Calculated properties

With r2SCAN+rVV10, we obtain for Rb3NaU2Se6 (C2/m) a mean Bader charge (Rb) of 0.79 e, a mean Bader charge (Na) of 0.86 e, a mean Bader charge (U) of 1.98 e and a mean Bader charge (Se) of -1.20 e.
With r²SCAN, we obtain for Au3AlBi2 (No. 6) a mean Bader charge (Au) of -0.91 e, a mean Bader charge (Al) of 1.86 e and a mean Bader charge (Bi) of 0.44 e.
Calculations on SiBr3 (No. 12) with r2SCAN+rVV10 yield a mean Bader charge (Si) of 2.01 e and a mean Bader charge (Br) of -0.67 e.
Calculations on Sc6Ir5Pd (No. 65) with r²SCAN yield a mean Bader charge (Sc) of 1.63 e, a mean Bader charge (Ir) of -1.72 e and a mean Bader charge (Pd) of -1.17 e.
With r2SCAN+U, we obtain for LaZnNiFeO6 (No. 8) a mean Bader charge (La) of 2.18 e, a mean Bader charge (Zn) of 1.36 e, a mean Bader charge (Ni) of 1.41 e, a mean Bader charge (Fe) of 1.95 e and a mean Bader charge (O) of -1.15 e.
With r²SCAN, we obtain for Ba2MgF6 (No. 14) a mean Bader charge (Ba) of 1.73 e, a mean Bader charge (Mg) of 1.78 e and a mean Bader charge (F) of -0.87 e.
Calculations on CH6F6N3P (No. 166) with r2SCAN+rVV10 yield a mean Bader charge (C) of 1.89 e, a mean Bader charge (H) of 0.49 e, a mean Bader charge (P) of 4.00 e, a mean Bader charge (N) of -1.29 e and a mean Bader charge (F) of -0.83 e.
With r2SCAN+U+rVV10, we obtain for Tl2BaMnCl6 (P21/c) a mean Bader charge (Tl) of 0.75 e, a mean Bader charge (Ba) of 1.60 e, a mean Bader charge (Mn) of 1.47 e and a mean Bader charge (Cl) of -0.76 e.
Calculations on Hg2TaV2S6 (P-1) with r2SCAN+rVV10 yield a mean Bader charge (Hg) of 0.21 e, a mean Bader charge (Ta) of 2.13 e, a mean Bader charge (V) of 1.52 e and a mean Bader charge (S) of -0.93 e.
With r²SCAN, we obtain for Nb12Sn3Bi (Pmmm) a mean Bader charge (Nb) of 0.32 e, a mean Bader charge (Sn) of -0.96 e and a mean Bader charge (Bi) of -1.02 e.
With r²SCAN, we obtain for Ca2YCu9 (No. 166) a mean Bader charge (Ca) of 1.29 e, a mean Bader charge (Y) of 1.72 e and a mean Bader charge (Cu) of -0.48 e.
With r²SCAN, we obtain for BaAlSi2 (No. 62) a mean Bader charge (Ba) of 1.23 e, a mean Bader charge (Al) of 1.67 e and a mean Bader charge (Si) of -1.45 e.
Calculations on SrCa2LaPt (No. 123) with r²SCAN yield a mean Bader charge (Sr) of 0.68 e, a mean Bader charge (Ca) of 1.17 e, a mean Bader charge (La) of 0.04 e and a mean Bader charge (Pt) of -3.06 e.
With r2SCAN+rVV10, we obtain for Ca4AsS2Br (I4/mmm) a mean Bader charge (Ca) of 1.48 e, a mean Bader charge (As) of -1.98 e, a mean Bader charge (S) of -1.54 e and a mean Bader charge (Br) of -0.87 e.
Calculations on Hf4FeSi (No. 124) with r²SCAN yield a mean Bader charge (Hf) of 0.80 e, a mean Bader charge (Fe) of -1.54 e and a mean Bader charge (Si) of -1.67 e.
With r²SCAN, we obtain for NdPdSb (P63/mmc) a mean Bader charge (Nd) of 1.64 e, a mean Bader charge (Pd) of -0.86 e and a mean Bader charge (Sb) of -0.78 e.